Computed values

Task: estimate the EAM (force field) result for Fe₈Ag (space group I4/mmm, #139) (-3.6% biaxial strain in the (001) plane).
Answer: energy relative to the unstrained cell 18.37 meV/atom and mean in-plane stress, positive in tension -6.221 GPa